First-principles data

As3B5GaSb3 (Cm, No. 8) / r2SCAN+D3(BJ)-ATM (remark: doubtful: it includes the strain energy of another functional's geometry) / ΔEf 0.21 eV per atom
Ba3O9TiZr2 (P-3m1, No. 164) / MACE-MPA-0+D3(BJ) (machine-learned potential) / ΔEf -3.41 eV per atom
Sb2SeTe2 (R-3m) / r2SCAN+D4 (remark: doubtful: it includes the strain energy of another functional's geometry) / ΔEf -0.15 eV per atom
3C-SiC (F-43m) / SevenNet-0 (machine-learned potential) / ΔEf -0.28 eV per atom; vs expt.: formation enthalpy = -62.7 kJ/mol, or -0.325 eV/atom (3C, 298 K)
W2Mo2SeS3Te4, sheet / PBE / ΔEf -0.42 eV per atom
O4TiV (P21, No. 4) / r2SCAN+rVV10 (remark: doubtful: it includes the strain energy of another functional's geometry) / ΔEf -3.03 eV per atom
As2BiIn6P2Sb (C2, No. 5) / SevenNet-0 (machine-learned potential) / ΔEf -0.13 eV per atom
In3SSeTe (Cm, No. 8), nanosheet, 1-layer / PET-MAD-S 1.6+D3(BJ) (machine-learned potential) / ΔEf -0.55 eV per atom
HfZrGe2O8 (Pm) / PBE (remark: doubtful: it includes the strain energy of another functional's geometry) / ΔEf -2.40 eV per atom
ordered Si0.75Ge0.25O2 (C2/m, No. 12) / r2SCAN (remark: doubtful: it includes the strain energy of another functional's geometry) / ΔEf -2.63 eV per atom
Br4PdPt, nanosheet / LDA (remark: doubtful: it includes the strain energy of another functional's geometry) / ΔEf -0.46 eV per atom
Al2B2NP3 (Fmm2, No. 42) / r2SCAN+D3(BJ) / ΔEf -0.40 eV per atom
GeHfN2O (Cc, No. 9) / PBE / ΔEf -1.28 eV per atom
O10PdPtSe4 (P-1, No. 2) / rVV10 / ΔEf -0.71 eV per atom
Ni2Pd4Sn3 (Amm2, No. 38) / r2SCAN / ΔEf -0.34 eV per atom
ordered Al0.75Ga0.25N (Pm-3m, No. 221) / r2SCAN / ΔEf -1.09 eV per atom
NbPdSe6Ta (Cm, No. 8), nanosheet, 1-layer / rVV10 / ΔEf -0.54 eV per atom
AlAs2Ga2N (Pm, No. 6) / PET-OMat-S (machine-learned potential) / ΔEf -0.30 eV per atom
GaLaO4Sr (I4mm, No. 107) / PBEsol / ΔEf -2.84 eV per atom
PdPtSi2 (Pmn21, No. 31) / r2SCAN / ΔEf -0.61 eV per atom
In4GaAlAs2P4 (Cm) / PBEsol (remark: doubtful: it includes the strain energy of another functional's geometry) / ΔEf -0.26 eV per atom
Mg3MnNi8Sn4 (Pm-3m, No. 221) / SevenNet-0 (machine-learned potential) / ΔEf -0.26 eV per atom
Li2TaNbO6 (R3) / PBE (remark: doubtful: it includes the strain energy of another functional's geometry) / ΔEf -2.63 eV per atom
GdCoNi4 (Cmmm) / PBEsol / ΔEf -0.25 eV per atom